Simulation summary

DFT (PBE) run on Nb₂ZrN₃ (I4/mmm) finished: atomic volume = 11.3 Å^3/atom
r2SCAN meta-GGA run on Ge₂SiN₄ (Cc), -2% uniaxial strain along [010] finished: distance from N to its farthest first-shell neighbor = 1.873 Å
DFT (PBE) run on sodium antimonide (Na₃Sb) (P6₃/mmc), on the lattice of Na3As finished: calculated smallest direct gap = 0.853 eV [experimental value: unstrained Na3Sb (α, P63/mmc): band gap 1.1 eV]
DFT (PBEsol) run on triiron silicide (Fe₃Si) (Pm3̄m) (remark: without LO-TO splitting) finished: maximum zone-center phonon frequency (no LO-TO splitting) = 353 cm^-1